Calculated properties

- reaction of NH3 with MoO2(OH)–OMoO2OH (model compound for MoO3) that cleaves the Mo–O linkage in aqueous solution, 3 added explicit waters, c(etchant) = 1 mol/L, via initial addition of the new group to the metal: ωB97M-V/SMD//B3LYP-D4 (remark: this method missed its lab check; includes the metal's uptake of water; the metal may hold too few waters; forms with a further bridge, which can be much lower, were left out) Gibbs free energy of the first transition state (Mo-N bond formation and H transfer) relative to the separated reactants at 25 °C 11.7 kJ/mol, ΔG of the intermediate vs. separated reactants (bond intact, new ligand other than H2O on the metal, 25 °C) -35.0 kJ/mol, Gibbs free energy of the product complex relative to the separated reactants at 25 °C -12.5 kJ/mol
- gas-phase formation of SiH(CH3)2(OCH2CH3) and CH4 from SiH(CH3)3 and CH3CH2OH by protonolysis: transition-state theory with Eckart tunneling on ωB97M-V//ωB97X-D3(BJ) (remark: this method missed its lab check on rates) log10 of the per-collision reaction probability at 100 °C in the high-pressure limit -29.0, log10 of the per-collision reaction probability at 200 °C in the high-pressure limit -24.1, log10 of the per-collision reaction probability at 300 °C in the high-pressure limit -20.8, log10 of the per-collision reaction probability at 400 °C in the high-pressure limit -18.5